Computed values

[DFT-r2SCAN] a-InGaZnO4 at a low density of 5.24 g/cm³, O atom (bonded to 1 In, 1 Ga and 1 Zn; 3.89 Å from the defect) at interstitial H (charge +1; as a hydroxyl; nearest metals Zn at 2.5 Å, Zn at 2.6 Å, Zn at 2.6 Å, In at 2.7 Å and In at 3.2 Å) (remark: not checked against measurements; a learned potential made the glass; includes a lasting rearrangement of the glass; without the cell's charged background, about 0.2 eV higher per unit of positive charge; with the core hole its sign may differ): initial-state O 1s core-level binding energy shift relative to the O average in the defect-free film = -0.06 eV, initial-state chemical shift of the O 1s XPS binding energy from the same atom's defect-free value = -0.09 eV